Simulation summary

| formula | symmetry | functional | result |
|---|---|---|---|
| Ag2In | C2/c | r2SCAN | elastic stiffness C44 29.6 GPa; elastic stiffness C55 25.1 GPa; elastic stiffness C66 21.9 GPa; elastic stiffness C15 -0.1 GPa; elastic stiffness C25 -2.6 GPa; elastic stiffness C35 2.1 GPa |
| KHC2O4 | P21/c | r2SCAN+rVV10 | elastic stiffness C44 13.3 GPa; elastic stiffness C55 31.1 GPa; elastic stiffness C66 14.3 GPa; elastic stiffness C15 22.2 GPa; elastic stiffness C25 3.2 GPa; elastic stiffness C35 25.2 GPa |
| AlCuY4Zn2 | R-3m | r2SCAN | elastic stiffness C11 121 GPa; elastic stiffness C12 46.2 GPa; elastic stiffness C13 33.6 GPa; elastic stiffness C33 134 GPa; elastic stiffness C44 34.5 GPa; elastic stiffness C14 -12.0 GPa |
| Al3Pd2Sr4 | C2/m | r2SCAN | elastic stiffness C46 -9.1 GPa |
| Ag2BeSiSe4 | I-4 | r2SCAN | elastic stiffness C11 88.0 GPa; elastic stiffness C12 53.3 GPa; elastic stiffness C13 52.2 GPa; elastic stiffness C33 70.1 GPa; elastic stiffness C44 19.7 GPa; elastic stiffness C66 30.8 GPa |
| CaHf4Se8 | R-3m | r2SCAN+rVV10 | elastic stiffness C11 126 GPa; elastic stiffness C12 27.6 GPa; elastic stiffness C13 21.0 GPa; elastic stiffness C33 48.7 GPa; elastic stiffness C44 24.4 GPa; elastic stiffness C14 -9.4 GPa |
| CaNi2Sn2 | C2/m | r2SCAN | elastic stiffness C11 110 GPa; elastic stiffness C12 39.9 GPa; elastic stiffness C13 79.8 GPa; elastic stiffness C22 113 GPa; elastic stiffness C23 71.1 GPa; elastic stiffness C33 93.7 GPa |
| La4Ir2Cu | C2/m | r2SCAN | elastic stiffness C46 1.1 GPa |
| HfO12P3Ta | R3c | r2SCAN | elastic stiffness C11 222 GPa; elastic stiffness C12 111 GPa; elastic stiffness C13 87.8 GPa; elastic stiffness C33 79.9 GPa; elastic stiffness C44 60.3 GPa; elastic stiffness C14 -15.6 GPa |
| Pt3Si | C2/m | r2SCAN | elastic stiffness C11 320 GPa; elastic stiffness C12 190 GPa; elastic stiffness C13 201 GPa; elastic stiffness C22 292 GPa; elastic stiffness C23 160 GPa; elastic stiffness C33 277 GPa |
| RhS6Te2 | C2/m | r2SCAN+rVV10 | elastic stiffness C46 -0.1 GPa |
| La6MgRu2 | C2/m | r2SCAN | elastic stiffness C11 53.0 GPa; elastic stiffness C12 42.6 GPa; elastic stiffness C13 13.0 GPa; elastic stiffness C22 61.2 GPa; elastic stiffness C23 15.0 GPa; elastic stiffness C33 67.0 GPa |
| BaCaGaGe | Amm2 | r2SCAN | elastic stiffness C44 20.5 GPa; elastic stiffness C55 18.0 GPa; elastic stiffness C66 37.4 GPa |
| As8AuPt3 | R-3 | r2SCAN | elastic stiffness C11 225 GPa; elastic stiffness C12 84.6 GPa; elastic stiffness C13 96.0 GPa; elastic stiffness C33 226 GPa; elastic stiffness C44 89.2 GPa; elastic stiffness C14 25.4 GPa |
| Nb6PdSn | Cmmm | r2SCAN | elastic stiffness C11 233 GPa; elastic stiffness C12 155 GPa; elastic stiffness C13 153 GPa; elastic stiffness C22 243 GPa; elastic stiffness C23 142 GPa; elastic stiffness C33 237 GPa |
| C17H17NO4Zn | C2 | r2SCAN+rVV10 | elastic stiffness C46 0.9 GPa |
| Ag2O4Pt | C2/m | r2SCAN | elastic stiffness C46 -7.9 GPa |
| CoSeTe | P213 | r2SCAN | elastic stiffness C11 142 GPa; elastic stiffness C12 41.9 GPa; elastic stiffness C44 51.1 GPa |
| Au2PdZn6 | C2/m | r2SCAN | elastic stiffness C46 -3.4 GPa |
| C4H4O2 | P-1 | r2SCAN+rVV10 | elastic stiffness C11 27.9 GPa; elastic stiffness C12 16.3 GPa; elastic stiffness C13 10.0 GPa; elastic stiffness C22 21.9 GPa; elastic stiffness C23 5.8 GPa; elastic stiffness C33 19.9 GPa |
| Ti4BTe2 | I4/m | r2SCAN | elastic stiffness C16 6.7 GPa |
| CoFeS4 | P21/c | r2SCAN | elastic stiffness C44 97.4 GPa; elastic stiffness C55 89.3 GPa; elastic stiffness C66 82.1 GPa; elastic stiffness C15 -11.8 GPa; elastic stiffness C25 -12.0 GPa; elastic stiffness C35 20.3 GPa |
| C11H12ClO4P | P-1 | r2SCAN+rVV10 | elastic stiffness C44 7.3 GPa; elastic stiffness C55 4.3 GPa; elastic stiffness C66 7.3 GPa; elastic stiffness C14 -0.1 GPa; elastic stiffness C15 -4.0 GPa; elastic stiffness C16 -4.7 GPa |
| AuSr2Zn | P21/m | r2SCAN | elastic stiffness C44 13.9 GPa; elastic stiffness C55 12.1 GPa; elastic stiffness C66 16.9 GPa; elastic stiffness C15 3.8 GPa; elastic stiffness C25 0.3 GPa; elastic stiffness C35 -2.7 GPa |